First-principles data

Task: estimate the r2SCAN+rVV10 result for GaSnSb (I4mm).
Answer: atomic volume 24.8 Å³ per atom

Task: estimate the r2SCAN, Reuss's bound at 300 K result for Ti<sub>4</sub>InC<sub>2</sub> (Cmcm, no. 63).
Answer: bulk modulus in the Reuss approximation at T = 300 K from the r2SCAN meta-GGA 156.6 GPa

Task: estimate the Eliashberg theory (on r2SCAN's linear response, with PBEsol's spin-orbit correction) result for TaNb<sub>2</sub>Mo<sub>2</sub> (Cmcm, no. 63).
Answer: Sommerfeld coefficient γ (r2SCAN, SOC-corrected where applicable) 13.70 mJ/(mol K²), T<sub>c</sub> (anisotropic Eliashberg, r2SCAN, any SOC correction included) 1.7 K, total EPC strength 0.52, isotropic Eliashberg T<sub>c</sub> 1.3 K, r2SCAN London penetration depth λ<sub>L</sub> in the clean limit, including any SOC correction 36 nm and ξ<sub>clean</sub> (r²SCAN, incl. spin-orbit coupling correction, if any) 428 nm

Task: estimate the r2SCAN+rVV10 result for petzite Ag₃AuTe₂.
Answer: net spin moment 0.00 μB per atom

Task: estimate the r2SCAN+rVV10 result for a (11-1)-oriented HgCdO<sub>2</sub> surface (C2/m, no. 12).
Answer: specific surface energy 0.63 J/m2

Q: What does r²SCAN give for La<sub>3</sub>ScO<sub>6</sub> (Ia-3, no. 206) (temperature: 300)?
A: The maximum over directions of the r2SCAN lattice thermal conductivity (LTC) at 300 K is 2.63 W m-1 K-1, the r2SCAN-BTE orientationally averaged lattice thermal conductivity at 300 K in the isotopically pure limit is 2.63 W m-1 K-1, the fractional four-phonon contribution to the inverse lifetime of heat-carrying phonons at 300 K from Boltzmann transport theory at the r2SCAN level is 3.9 %, the phonon mean free path at 50% cumulative lattice thermal conductivity at 300 K (BTE, r2SCAN) is 29.4 nm, the phononic thermal conductivity κ<sub>ph</sub> parallel to the crystallographic a axis at 300 K from the BTE at the r2SCAN level is 2.63 W m-1 K-1 and the b-axis lattice thermal conductivity at 300 K from the Boltzmann transport equation with r2SCAN is 2.63 W m-1 K-1.

Task: estimate the r²SCAN result for HfNbN (P4/nmm, no. 129).
Answer: G-modulus 119 GPa and Young's modulus 302 GPa

Task: estimate the anisotropic Eliashberg theory in r2SCAN result for Ni2PdSi4 (R-3m).
Answer: T<sub>c</sub> (anisotropic Eliashberg, r2SCAN, any SOC correction included) 0.6 K

Q: What does HSE06 give for BiIn<sub>3</sub>S<sub>6</sub> (P2<sub>1</sub>/m, no. 11)?
A: The atomic volume is 27.7 Å³ per atom.

Q: What does r²SCAN give for ZrTa<sub>2</sub>N<sub>4</sub> (Cmcm, no. 63)?
A: The ⟨ε<sub>2</sub>^inter⟩ (λ = 800–2500 nm) is 17.1, the spectrally averaged (700–1350 nm) volume-normalised absorption of a small nanosphere in water is 10.0 μm² per μm³ and the spectrally averaged (400–700 nm) volume-normalised absorption of a small nanosphere in water is 15.0 μm² per μm³.

Q: What does r2SCAN+U, with HSE06's ε∞ give for Mn<sub>2</sub>VO<sub>5</sub> (Pnma, no. 62)?
A: The total (electronic + ionic) dielectric constant is 13.3.

Q: What does Boltzmann equation in r2SCAN+D4 give for GeTe (Cmcm) (remark: without scattering by electrons)?
A: The direction-averaged lattice thermal conductivity κ<sub>L</sub> at 300 K from dispersion-corrected r2SCAN is 4.2 W m-1 K-1, the lowest directional κ<sub>L</sub> at 300 K (r2SCAN, phonon BTE) is 0.77 W m-1 K-1 and the κ<sub>L</sub> anisotropy (max/min) at 300 K from the r²SCAN phonon BTE is 7.88.
In experiments on GeTe (rhombohedral, R3m), the thermal conductivity is 8 W/(m K) (300 K, total, p-type with high carrier concentration).

Task: estimate the DD-RSH-CAM result for AlSiCN (P3m1, no. 156).
Answer: theoretical DD-RSH-CAM E<sub>g</sub>(min. direct) − E<sub>g</sub>(fundamental) 0.81 eV

Q: What does r²SCAN give for a (20-1)-oriented Ho<sub>2</sub>Ta<sub>2</sub>C<sub>3</sub> surface (C2/m, no. 12)?
A: The specific surface energy is 2.08 J/m2.

Task: estimate the r²SCAN result for B33 HfNi (Cmcm, no. 63).
Answer: atomic volume 16.0 Å³ per atom

Task: estimate the r²SCAN result for BaPdSi3 (I4mm).
Answer: principal plasma energy ratio ħω_p,mid/ħω_p,max 1, flat-surface solar absorptance 43 %, visible light transmission (VLT) at 10 nm film thickness 32 %, −ε<sub>1</sub>/ε<sub>2</sub> at 633 nm 0.00, spectral reflectance at 633 nm 45 % and ΔR between polarizations at 633 nm 14 points